Computed values

- clean NiSi(010) slab (Miller indices referred to the Pnma cell with b shortest), Cl atom (bonded to Si of the surface; Cl-surface Si 2.18 Å) of reacted GeCl4 (split into Cl3Ge (on Ni and Si) and Cl (on Si)), θ = 0.89 nm⁻²: r2SCAN ΔSCF on r2SCAN+rVV10 geometries (remark: not checked against measurements; the thin slab distorts; the surface is metastable, as it has a lower form; other products may be lower) ΔE<sub>B</sub>(Cl 2p3/2) relative to Ge-bonded Cl in GeCl<sub>4</sub> gas with the surface's pre-adsorption work function added -2.74 eV, initial-state Cl 2p3/2 chemical shift referenced to Ge-bonded Cl in the free GeCl<sub>4</sub> molecule, after adding the surface's pre-adsorption work function 0.01 eV, electronic relaxation part of the work-function-corrected chlorine 2p3/2 XPS shift vs. Cl attached to Ge in GeCl<sub>4</sub> vapour (Φ of the adsorbate-free surface added) -2.75 eV
- Sr<sub>2</sub>ZrO<sub>4</sub> in the Ruddlesden-Popper structure, (001) epilayer with -2% biaxial strain, Pbca structure, axes follow the ideal RP unit cell, labeled so that a ≤ b: r2SCAN+rVV10 (remark: not checked against measurements) cell parameter a 4.057 angstrom, unit cell parameter b 4.057 angstrom, lattice parameter c 12.916 angstrom, V/Z 106.31 Å³, ⟨B–X–B⟩ angle (B = octahedral cation, X = bridging anion) 156.3 °